Compound; Space group; Functional; Result
tetragonal FrHgCl₂; I4mm, tetragonal; r2SCAN+rVV10; "basal-plane hole effective mass 0.67 m₀; mh* along c 0.21 m₀"
monoclinic N₂S₃O; Cc, monoclinic; r2SCAN+rVV10; "effective hole mass 13° away from the [101] direction 3.9 m₀; hole eff. mass (b direction) 6.5 m₀; effective hole mass 9° away from the [10−1] direction 12 m₀"
rhombohedral NdH₂I; R-3m, rhombohedral; r2SCAN+rVV10; "basal-plane hole effective mass 0.27 m₀; mh* along c 9.3 m₀"
triclinic CrTa₂F₁₂; P-1, triclinic; r2SCAN+U+rVV10; mh at 2° to [100] 27 m₀